Calculated properties

compound	space group	theory	result
PtPd5Mg6	#65	r²SCAN	maximum ρλ over the transport axes 18.3 ×10⁻¹⁶ Ω m²
GaFr2F5	#123	r²SCAN	hole effective mass mh* in the (001) plane 6.1 m_e; hole effective mass along c 5.0 m_e
KPuAs2O8	#12	r²SCAN	effective density of states at the valence band edge at 300 K 9.6e+19 cm^-3; ΔE to next VB (same spin) 0.22 eV; splitting between the highest spin-up and highest spin-down valence states 0.39 eV
TiBaSiO5	#15	r²SCAN	modulus of the titanium nuclear quadrupole coupling e²Qq/h 66.1 MHz; highest NQR transition frequency for Ti 13.6 MHz; principal EFG component Vzz at the Si site -0.70 ×10²¹ V/m²; ηQ(Si) 0.50
Hf4InTe8	#166	r2SCAN+rVV10	interband part of Im ε(ω) at a photon energy of 3 eV 5.6; interband part of Im ε(ω) at a photon energy of 5 eV 10
Ni7SbP2	#139	r²SCAN	unscreened free-carrier plasma energy ħω_p 4.41 eV; lowest bare plasma energy over all polarisations 2.84 eV; ħω of the lowest plasmon 21.26 eV; Q_LSP (−ε′/ε″) at 633 nm 0.17; percentage of solar radiation absorbed by an opaque slab 41 %; luminous transmittance T_lum for a 10 nm thin film 30 %
Li2CsCl2F	#63	r2SCAN+rVV10 shifted to the HSE06 gap	index of refraction along a at a wavelength of 589 nm 1.57; refractive index along the b axis at 589 nm 1.56; n (E ∥ c, λ = 589 nm) 1.57
In8CuY2	#123	r²SCAN	real relative permittivity (n² − k²) at 633 nm -18; imaginary part of the dielectric function at 633 nm 28
Zn2PtSc	#59	r²SCAN	bulk elastic modulus 121 GPa
Cs3RuCl6	C2/m	r2SCAN+rVV10	formation energy relative to the convex hull 52 meV atom⁻¹; E_coh 3.44 eV per atom; mass per unit volume 3.57 g/cc
IrNiMg4La2	#38	r²SCAN	plasma frequency 2.98 eV; RMS Fermi velocity 3.46 ×10⁵ m/s; product of electrical resistivity ρ and carrier mean free path λ 20.8 ×10⁻¹⁶ Ω m²; ωp,min 2.12 eV; ωp,max 3.65 eV; ρ0λ along the best axis 14.9 ×10⁻¹⁶ Ω m²
Zn3Zr2Ca	#123	r²SCAN	plasma frequency 2.73 eV; RMS Fermi velocity 4.13 ×10⁵ m/s; product of electrical resistivity ρ and carrier mean free path λ 28.6 ×10⁻¹⁶ Ω m²; ωp,min 1.83 eV; ωp,max 3.08 eV; ρ0λ along the best axis 22.9 ×10⁻¹⁶ Ω m²